DFT results

Compound	Case	Method	Remark	Result
C_O substitutional defect near the amorphous SiO2–amorphous InGaZnO4 interface, model 2	1.7 Å into the amorphous SiO2 from interface 1	HSE06	one site in one model; one charge is only metastable; this method missed its lab check	transition level above valence band of amorphous InGaZnO4 (+1/0) 3.44 eV
an O vacancy with added 2 Cl near the interface of amorphous Al2O3 on amorphous InGaZnO4	0.2 Å into the amorphous InGaZnO4 from interface 1	HSE06	one site in one model; this method missed its lab check	transition level above valence band of amorphous InGaZnO4 (+2/0) 1.53 eV